Simulation summary

Be on Hf's site in HfZrO4 [P-1] (an ordered alloy) was studied in G0W0 from r²SCAN + r²SCAN relaxation energies (remark: the host's gap may be too narrow; the carriers probably lie mostly on the host's atoms; not converged with the cell's size; not checked against measurements), where its trap level Et − Ev (2+/+) equals 1.32 eV. Within HSE06, a S substitutional on O neighboring a H interstitial (S_{O}–H_{i}) in monoclinic hafnium oxide (in its lowest form at each charge) (remark: not checked against measurements) is found to have a trap level Et − Ev (3+/+) of 1.85 eV, a pressure derivative of the (+3/+1) level position above the valence-band maximum of -14 meV/GPa and a pressure coefficient of the energy separation from the (+3/+1) level up to the CBM of 15 meV/GPa. Within G0W0 from r²SCAN + r²SCAN relaxation energies, interstitial Ag in Dy2O3 [Ia-3] (remark: a lower state may be missing; less sure for a partly filled d or f shell; the carriers may be the host's own; the host's gap may be too narrow; not converged with the cell's size; not checked against measurements) is found to have a trap level Et − Ev (2+/+) of 0.82 eV. Within DD-RSH-CAM, a Nb substitutional on Bi (Nb_{Bi}) in alpha-bismuth telluride (remark: spin-orbit coupling matters here, and is left out; less sure for a partly filled d or f shell; a charge may not be stable; this method missed its lab check) is found to have a trap level Et − Ev (2+/+) of 0.11 eV, a trap depth Ec − Et (2+/+) of 0.59 eV, a trap level Et − Ev (+/0) of 0.26 eV, a trap depth Ec − Et (+/0) of 0.44 eV, a trap level Et − Ev (0/-) of 0.66 eV and a trap depth Ec − Et (0/-) of 0.04 eV. Within HSE06, a F substitutional on Se (F_{Se}) in cristobalite-like germanium diselenide [I-42d] (remark: a charge may not be stable; the host's gap may be too narrow; this method missed its lab check) is found to have a trap level Et − Ev (-/3-) of 2.36 eV and a trap depth Ec − Et (-/3-) of 0.08 eV. Within G0W0 from r²SCAN + r²SCAN relaxation energies, interstitial Si in GaAl3P4 [P-43m] (an ordered alloy) (remark: a lower state may be missing; not converged with the cell's size; not checked against measurements) is found to have a trap level Et − Ev (2+/0) of 1.36 eV. Cr on Ga's site in ZnInGaO4 [R3m] was studied in HSE06 (remark: less sure for a partly filled d or f shell; a charge may not be stable; the host's gap may be too narrow; this method missed its lab check), where its trap level Et − Ev (2+/+) equals 0.19 eV. A substitutional Be atom neighboring a H interstitial (Be_{C}–H_{i}) in diamond (carbon) (net spin 1 μB at charge 0 and 0 μB at charge -1) was studied in DD-r²SCAN, where its trap level Et − Ev (0/-) equals 0.92 eV and its trap depth Ec − Et (0/-) equals 4.67 eV.